When a surface Ru atom (bonded to 9 Ru, and to Cl of the adsorbate; level with the adsorbate-free surface's top heavy atom; one of 2 alike) beside intact adsorbed Si2Cl6 on clean Ru(0001) (surface coverage 0.99 nm⁻²) is calculated with r2SCAN+rVV10 (remark: at best metastable, as a reacted form is lower), the shortest Ru–Ru bond length is 2.61 Å, the Ru-Ru bond length (max) is 2.74 Å and the Ru–Cl bond length to the adsorbate is 2.61 Å.